Calculated properties

- methylated amorphous SiO2 with 2.8 × 10¹⁴ Si-CH3/cm² and 1.4 × 10¹⁴ OH/cm² (SiOCH model), reaction O-H* + SiH2(NEt2)2 → O-SiH2(NEt2)* + HNEt2 (SiH2(NEt2)2 = bis(diethylamino)silane) at a full inhibitor layer of (dimethylamino)trimethylsilane (bound by SiMe3(NMe2) + H* → SiC3H9* + C2H7N; 0.7 per nm²), 1.45 nm² cell: HSE06-D3(BJ)//r²SCAN+rVV10 (remark: not checked against measurements; a higher saddle may lie on the way; an unconfirmed saddle; one patch of a glass that a learned potential made; the slab may have a lower form) E_TS relative to the separated reactants 0.22 eV, barrier height measured from the adsorbed state 1.09 eV, inhibitor-induced shift in transition-state energy (inhibited minus uninhibited surface, each at its best site) 0.85 eV
- bare W(110) slab, reaction HfCp(NMe2)3 → C11H22HfN3* + H* (by C-H scission; HfCp(NMe2)3 = (cyclopentadienyl)tris(dimethylamido)hafnium) at a full inhibitor layer of butyl(dimethylamino)dimethylsilane (bound by SiMe2(nBu)(NMe2) → SiC8H20N* + ½ H2; 2.0 per nm²), less one molecule per cell,, 1.48 nm² cell: rev-vdW-DF2//r²SCAN+rVV10 (remark: not checked against measurements; the top may be a constrained point on the way into the layer) E_TS relative to the separated reactants -0.55 eV, inhibitor-induced shift in transition-state energy (inhibited minus uninhibited surface, each at its best site) 2.12 eV